compound	symmetry	functional	result
tetragonal MoBe4Cd3Sn8P16	I-4, No. 82	DFT-r2SCAN	calculated density 4.45 g/cc; energy relative to competing phases 105 meV per atom; cohesive energy 3.42 eV per atom
tetragonal Ca-Pd-Ag compound CaPd2Ag	I4/mmm, No. 139	DFT-r2SCAN	calculated density 8.36 g/cc; energy relative to competing phases 70 meV per atom; cohesive energy 3.76 eV per atom; DOS at E_F 0.32 per eV per atom
tetragonal platinum silicide (Pt4Si)	P4/nmm, No. 129	DFT-r2SCAN	calculated density 17.45 g/cc; energy relative to competing phases 4 meV per atom; cohesive energy 5.96 eV per atom; DOS at E_F 0.45 per eV per atom
Mn2In2O7	Fd-3m	r2SCAN+U	calculated density 6.50 g/cc; energy relative to competing phases -26 meV per atom
rhombohedral titanium nitride (Ti3N)	R-3c, No. 167	r2SCAN+rVV10	calculated density 4.79 g/cc; energy relative to competing phases 29 meV per atom; cohesive energy 5.99 eV per atom; DOS at E_F 0.74 per eV per atom
triclinic Ca8La8Co7PdNb8O48	P1, No. 1	r2SCAN+U	calculated density 5.74 g/cc; energy relative to competing phases 21 meV per atom
cubic yttrium palladium sulfide (YPd3S4)	Pm-3n, No. 223	DFT-r2SCAN	calculated density 6.00 g/cc; energy relative to competing phases 4 meV per atom; cohesive energy 4.58 eV per atom; DOS at E_F 0.42 per eV per atom
cubic ordered RuSn0.0625Si0.9375	Fm-3m, No. 225	DFT-r2SCAN	calculated density 8.85 g/cc; energy relative to competing phases 47 meV per atom; cohesive energy 6.02 eV per atom; DOS at E_F 0.12 per eV per atom
hexagonal Pr-Pt-Cu compound PrPt3Cu2	P6/mmm, No. 191	DFT-r2SCAN	calculated density 13.75 g/cc; energy relative to competing phases -24 meV per atom; DOS at E_F 0.45 per eV per atom
rhombohedral Pd-Au-Sn compound Pd12Au6Sn	R-3, No. 148	DFT-r2SCAN	calculated density 14.15 g/cc; energy relative to competing phases 3 meV per atom; cohesive energy 4.03 eV per atom; DOS at E_F 0.57 per eV per atom
monoclinic Zr8C4N3	C2/m, No. 12	DFT-PBEsol	calculated density 6.90 g/cc; energy relative to competing phases 22 meV per atom; DOS at E_F 0.26 per eV per atom
monoclinic ordered PbHf0.2Ti0.8O3	Cm, No. 8	DFT-r2SCAN	calculated density 8.26 g/cc; energy relative to competing phases 12 meV per atom; cohesive energy 5.85 eV per atom
trigonal Ni-In compound Ni2In3	P-3m1, No. 164	DFT-r2SCAN	calculated density 8.72 g/cc; cohesive energy 3.52 eV per atom; DOS at E_F 0.314 per eV per atom
monoclinic vanadium molybdenum oxide (VMo2O8)	C2/m, No. 12	r2SCAN+rVV10	calculated density 4.35 g/cc; energy relative to competing phases 56 meV per atom; cohesive energy 5.81 eV per atom; DOS at E_F 0.10 per eV per atom
monoclinic Fe8PdGa7Te8O48	C2, No. 5	DFT-r2SCAN	calculated density 6.15 g/cc; energy relative to competing phases 77 meV per atom; cohesive energy 4.41 eV per atom
trigonal Ge3Te2S	P-3m1, No. 164	r2SCAN+rVV10	calculated density 5.89 g/cc; energy relative to competing phases 101 meV per atom; cohesive energy 3.42 eV per atom